1. CuPt-type GaAs₀.₅Sb₀.₅, Sn dopant on a Sb site, x_Sn = 14.3%: GGA-PBE density of states within about 0.4 eV of the Fermi level 0.141 states/eV per atom
2. TaSi4C5 (space group P3m1): GGA-PBEsol density of states within about 0.4 eV of the Fermi level 0.221 states/eV per atom
3. tantalum molybdenum selenide TaMoSe₄ (space group P6̄m2), neutral Se antisite on the Mo site, simulation box of 24 atoms: r²SCAN density of states within about 0.4 eV of the Fermi level 0.504 states/eV per atom
4. Si₂CGe (space group R3m): LDA density of states within about 0.4 eV of the Fermi level 0.267 states/eV per atom